compound & symmetry & method & result \\
\hline
Al$_{2}$CrCl$_{8}$ & Pca2$_{1}$, orthorhombic & r2SCAN+U+rVV10 & mean Bader charge on aluminum atoms 2.46 e; mean Bader charge on chromium atoms 1.39 e; mean Bader charge on chlorine atoms -0.79 e \\
NaUSb$_{2}$S$_{6}$ & R3, rhombohedral & r2SCAN+rVV10 shifted to the HSE06 gap & theoretical absorption onset relative to the band gap 0.17 eV; direct-transition absorption onset at α = 10 × 10⁴ cm⁻¹ 2.47 eV; absorption coefficient at 589 nm from direct transitions 0.42 per μm; maximum theoretical PV efficiency for a 0.5-micrometer-thick absorber (direct absorption only) 18.1 % \\
Zr$_{2}$CoRhAs$_{2}$ & Pm, monoclinic & r2SCAN shifted to the HSE06 gap & theoretical absorption onset relative to the band gap 0.60 eV; direct-transition absorption onset at α = 10 × 10⁴ cm⁻¹ 2.32 eV; absorption coefficient at 589 nm from direct transitions 3.7 per μm; maximum theoretical PV efficiency for a 0.5-micrometer-thick absorber (direct absorption only) 15.4 % \\
Ti2V2Ni & I4/mmm & r2SCAN & minimum V–V interatomic distance 2.56 Å; nearest-neighbour bond length d(Ti–Ni) 2.62 Å \\
Mg$_{6}$MnN$_{5}$ & P6$_{3}$/mcm, hexagonal & r2SCAN & basal-plane hole effective mass 20 mₑ \\
Ti$_{2}$Co$_{2}$In & Cmmm, orthorhombic & r2SCAN & formation enthalpy -0.2 eV per atom \\
Pa$_{2}$H$_{5}$ & Ibam, orthorhombic & r2SCAN & hyperbolic spectral bandwidth Δ(ħω) 0.00 eV; ⟨ε$_{2}$^inter⟩ (800–2500 nm) 40 \\
LaZr9O20 & P1 & r2SCAN & electron effective mass m$_{e}$* at 6° to [1$\bar{1}$0] 5.3 mₑ; electron effective mass m$_{e}$* at 12° to [111] 20 mₑ; electron effective mass m$_{e}$* at 5° to [11$\bar{1}$] 33 mₑ \\
HfRuGa$_{5}$ & P4/mmm, tetragonal & r2SCAN & occupation n_5d per Hf atom 3.3; DOS-weighted average of E − E$_{F}$ over occupied Hf 5d states -3.09 eV; occupation n_4d per Ru atom 7.6; DOS-weighted average of E − E$_{F}$ over occupied Ru 4d states -2.68 eV; occupation n_4s per Ga atom 1.0; DOS-weighted average of E − E$_{F}$ over occupied Ga 4s states -7.05 eV \\
Sr$_{2}$Au$_{7}$Sn & P$\bar{4}$m2, tetragonal & r2SCAN & crystal density 12 g/cm³ \\
Ca$_{2}$Hf$_{7}$O$_{16}$ & R$\bar{3}$, rhombohedral & GW (G₀W₀@r2SCAN) & theoretical energy band gap 6.5 eV \\
CaPtV$_{2}$O$_{8}$ & P$\bar{3}$m1, trigonal & r2SCAN & mean Bader atomic volume of calcium 12.6 Å³; mean Bader atomic volume of platinum 12.5 Å³; mean Bader atomic volume of vanadium 7.7 Å³; mean Bader atomic volume of oxygen 15.6 Å³ \\
Pd$_{2}$SnTe & P2$_{1}$/c, monoclinic & r2SCAN & N_4d(E$_{F}$) of Pd in states/(eV·Pd atom) 0.22; N_5s(E$_{F}$) of Sn in states/(eV·Sn atom) 0.12; N_5p(E$_{F}$) of Sn in states/(eV·Sn atom) 0.28; N_5s(E$_{F}$) of Te in states/(eV·Te atom) 0.033; N_5p(E$_{F}$) of Te in states/(eV·Te atom) 0.36 \\
YBSe$_{3}$ & P2$_{1}$/c, monoclinic & r2SCAN & volume per atom 22 Å³/atom \\
UTeI & Pmmn, orthorhombic & r2SCAN+rVV10 & electron effective mass m* 0.68 mₑ \\
CaPt2B2C & I4/mmm & r2SCAN & interband ε$_{2}$ at 0.5 eV 35; interband ε$_{2}$ at 0.75 eV 19; interband ε$_{2}$ at 1 eV 18; interband ε$_{2}$ at 1.25 eV 18; interband ε$_{2}$ at 1.5 eV 20; interband ε$_{2}$ at 2 eV 17 \\
HfRhPtZn & F$\bar{4}$3m, cubic & r2SCAN & real dielectric function ε$_{1}$(633 nm) -2.0; optical dielectric constant (imaginary part, 633 nm) 9.0 \\
lanthanum titanium trioxide (LaTiO$_{3}$) & R$\bar{3}$c, rhombohedral & r2SCAN+U & rate of change of the band gap with pressure -15.0 meV/GPa; theoretical dE_g/d ln V 2.66 eV; theoretical direct-gap volume deformation potential a$_{V}$ 1.33 eV; logarithmic derivative of the magnetic moment with respect to volume 0.45; bulk modulus B 177 GPa \\
Y$_{6}$Al$_{2}$N & Fm$\bar{3}$m, cubic & r2SCAN & mean Bader atomic volume of yttrium 19.6 Å³; mean Bader atomic volume of aluminum 41.6 Å³; mean Bader atomic volume of nitrogen 15.1 Å³ \\
Cs$_{2}$TeAt$_{6}$ & Fm$\bar{3}$m, cubic & r2SCAN+rVV10 & occupation n_6p per At atom 5.3; centroid of the occupied At 6p PDOS (E$_{VBM}$ = 0) -1.35 eV \\
Zr$_{10}$Bi$_{7}$ & P$\bar{3}$1m, trigonal & r2SCAN & Fermi-level density of states g(E$_{F}$) in the presence of SOC 0.60 per eV per atom \\
Ti$_{2}$Ni$_{4}$Cu$_{3}$ & P$\bar{3}$m1, trigonal & r2SCAN & volume per atom 12 Å³/atom \\
CuMg$_{14}$AlO$_{16}$ & Pmmm, orthorhombic & r2SCAN & nearest-neighbour bond length d(Al–O) 1.83 Å; nearest-neighbour bond length d(Mg–O) 2.00 Å; nearest-neighbour bond length d(Cu–O) 2.09 Å \\
BaZn$_{2}$SnGe & I4mm, tetragonal & r2SCAN & Drude plasma frequency 3.39 eV; square root of the mean-square Fermi velocity 7.76 ×10⁵ m/s; ρ$_{0}$ × λ 35.0 ×10⁻¹⁶ Ω m²; minimum plasma energy ħω_p 2.64 eV; maximum Drude plasma frequency 3.71 eV; ρλ product along the best axis 30.4 ×10⁻¹⁶ Ω m² \\